When In on Hf's site next to Nb on Hf's site in monoclinic HfO2 (P21/c) (in its lowest form at each charge) is calculated with DFT (r2SCAN) (remark: its two charges lie on unlike sites or axes; not checked against measurements), the charge-state transition level (-/0) referenced to the VBM is 3.38 eV, the pressure coefficient of the (0/-1) transition level relative to the valence band maximum is 21 meV/GPa and the d[E_C − ε(0/-1)]/dP is -16 meV/GPa.